Calculated properties

TiSSe (space group P3m1), Br substituting for Se (site 3 of 3), 1 in 12 by PBE+D3(BJ) => energy of substitution -0.49 eV
ordered W0.5Mo0.5C (space group Pmm2), neutral native C interstitial, 32-atom cell by PBEsol => largest displacement of a host atom 0.059 Å
SnGeSiN4(010) surface (space group P21/m), 7.8 Å film by PBE+D3(BJ) => E_vac − E_VBM 5.52 eV
BiSbS3 (space group Cm), sheet, 2 layers by PBE+D4 => computed direct band gap 1.021 eV
Zr3Ni3Sb4 (space group I-43d), neutral Sb interstitial, 40-atom cell, from the pure elements by r²SCAN => defect formation enthalpy ΔHf 4.76 eV
GeZrO4(100) surface (space group Cmmm), 9.8 Å film by PBE => E_vac − E_CBM 6.90 eV
R8 germanium, substitutional As (site 2 of 2), 1 in 32 by r2SCAN+SOC => D(E) averaged from about 0.4 eV below to about 0.4 eV above EF 0.164 states/eV per atom
GaInAsSb(11-20) surface (space group P3m1), 8.6 Å film by PBEsol => E_vac − E_VBM 4.88 eV
MoW2TaN4 (space group P3m1) by PBE => cell volume per atom 10.4 Å3/atom
Ni (space group Fm-3m) by WC => D(E) averaged from about 0.2 eV below to about 0.2 eV above EF 1.699 states/eV per atom, mean Fermi speed 2.813 10⁵ m/s, spin polarization P close to the Fermi level -79.30 %, maximum local spin moment 0.685 μB; vs measured: ordered moment = 0.6 μB (fcc, for Ni, 0 K, neutron diffraction)
H4NBr phase IV(110) surface, 11.2 Å film by PBE+D3(BJ) => E_vac − E_VBM 5.57 eV
CeOS (space group P3m1), neutral missing Ce atom (4-fold site), 36-atom cell by PBEsol => mean radial displacement of the defect's first coordination shell (positive outward) 0.246 Å, largest displacement of a host atom 2.183 Å
ordered TiS1.5Se0.5 (space group P3m1), neutral missing Ti atom (next to 6 S), 24-atom cell, from the pure elements by PBE+D3(BJ) => defect formation enthalpy ΔHf 5.59 eV
AlGaO3 (space group R3c), neutral missing O atom, 40-atom cell, from the pure elements by MACE-MPA-0 (machine-learned potential) => defect formation enthalpy ΔHf 5.95 eV
ZrSiC2 (space group R3m) by PET-OMAD-S (machine-learned potential) (remark: doubtful: the cell is unstable against strain in DFT) => c44 23.76 GPa, isotropic Poisson ratio (VRH) 0.347, aggregate compressional wave velocity VP 7.191 km s⁻¹, polycrystalline shear wave velocity 3.482 km s⁻¹, θD^el 492.8 K
Mo3NbS8 (space group Pmm2), neutral antisite Nb on the Mo sublattice (site 2 of 3), 24-atom cell by rVV10 (remark: doubtful) => D(E) averaged from about 0.4 eV below to about 0.4 eV above EF 0.360 states/eV per atom